Computed values

AuTa (No. 67) / DFT (PBEsol) / bulk modulus B: 199 GPa
Al2In3P5 (No. 119) / GFN1-xTB (tight binding) / bulk modulus B: 70 GPa
Ba2SbZnN (No. 123) / DFT (PBEsol) / bulk modulus B: 45 GPa
InSnRbBr6 (No. 149) / HISS / bulk modulus B: 11 GPa
Zn2MgSe3 (No. 44) / DFT (PBEsol) / bulk modulus B: 58 GPa
GaInBr6 (No. 5) / rVV10 / bulk modulus B: 18 GPa
Sc3Zn2Ge (P-3m1) / hybrid DFT (HSE06) / bulk modulus B: 84 GPa
SrMg2CuGa (I4mm) / DFT (PBEsol) / bulk modulus B: 45 GPa
Rh2RuSc3 (No. 164) / DFT (PBEsol) / bulk modulus B: 156 GPa
LaYCoNiSe6 (R3) / PET-OMat-S (machine-learned potential) / bulk modulus B: 80 GPa
GdRhH6 (R-3m) / DFT (PBEsol) / bulk modulus B: 80 GPa
ScNa2AsS4 (No. 10) / DFT (PBEsol) / bulk modulus B: 55 GPa